| compound | system | method | remark | Fermi level above the amorphous In2O3 VBM at which charge states +2 and +1 have equal formation energy [eV] | Fermi level above the amorphous In2O3 VBM at which charge states +1 and 0 have equal formation energy [eV] |
|---|---|---|---|---|---|
| O_i near the a-HfO2/a-In2O3 interface | 1.0 Å into the amorphous In2O3 from interface 1, bonded to 1 Hf + 2 In at charge +2, bonded to 2 Hf + 2 In at charge -2 | TASK | one site in one model; a metastable level in HSE06; the glass itself may hold the carrier; the defect moves or rebonds away from this site; not converged with the cell's size; the same calculation in HSE06 missed its lab check | 0.69 | 0.04 |